[DFT (r2SCAN)] α-GaN, substitutional fluorine on the nitrogen site complexed with substitutional germanium on the gallium site, net charge +1 e: Bader effective charge of an individual Ga atom at a distance of 2.3 Å from the defect center = 1.62 e, avg. Bader charge (2 Ga sites, 2.4 Å from defect center) = 1.64 e, avg. Bader charge (2 N sites, 2.8 Å from defect center) = -1.60 e, Bader effective charge of an individual N atom at a distance of 2.9 Å from the defect center = -1.60 e, Bader effective charge of an individual N atom at a distance of 3.1 Å from the defect center = -1.60 e, Bader effective charge of an individual Ga atom at a distance of 3.1 Å from the defect center = 1.62 e